DFT results

Q: What does r2SCAN+rVV10 give for PbICl in Pnma?
A: The ρ is 6.79 g/cc, the formation energy ΔEcp relative to the most competing phases is -6 meV/atom and the cohesive energy per atom is 3.06 eV/atom.

Task: estimate the r2SCAN+U result for Al3CrO6 in Cm, No. 8.
Answer: ρ 3.91 g/cc and formation energy ΔEcp relative to the most competing phases 25 meV/atom